Calculated properties

* amorphous HfO2 with 6.7 OH per nm², reaction O-H* + HfCpCl3 → O-HfCl3* + CpH (HfCpCl3 = trichloro(cyclopentadienyl)hafnium) at a full inhibitor layer of butanethiol (bound by BuSH + OH* → C4H9S* + H2O; 3.3 per nm²), 1.19 nm² cell: ωB97M-V//r2SCAN+rVV10 (remark: not checked against measurements; a surface atom is drawn up, over an unknown barrier; one patch of a glass that a learned potential made) ΔE_rxn (separated reactants → adsorbed products) 0.21 eV